First-principles data

formula  symmetry  theory  computed energy band gap [eV]
LiGaCl4  P21/c  HSE06  6.00
rhombohedral O6Pb2SbY  R3  r2SCAN  3.45
RbNbO3  R3m  r²SCAN+rVV10  2.91
LaRhS3  Cmcm  DD-r²SCANH with spin-orbit coupling  0.96
hexagonal B3O6Y  P-6m2  HSE06  5.90
orthorhombic BaCdO6Ti2  Pmc2_1  HSE06  4.13
TlFeO2  I-42d  HSE06  3.22
tetragonal AuF4Na  I4/mcm  DD-r²SCANH with spin-orbit coupling  7.05
Sc2TcCu  P4/mmm  r2SCAN  0.00
orthorhombic CsHgScSe3  Cmcm  HSE06  2.28
orthorhombic Br2Cs3GeI3  Amm2  HSE06  2.06
tetragonal Li2S4SiSn  I-42m  HSE06  2.53